DFT results

Q: What does r2SCAN molecular dynamics give for one impact of a neutral 25 eV Ar atom on β-Si$_3$N$_4$(0001) with 6.0 NH$_2$ and 6.0 NH per nm², after adding 2.7 HCl per nm² (incident along the normal, on a line that passes 1.67 Å from Cl 1.9 Å above the top and 1.51 Å from H 0.5 Å above the top, slab at 0 K, depths below the host's highest atom, negative above it) (remark: one trajectory, not a mean)?
A: The distance from the projectile to the nearest atom at 201.1 fs is 3.11 angstrom.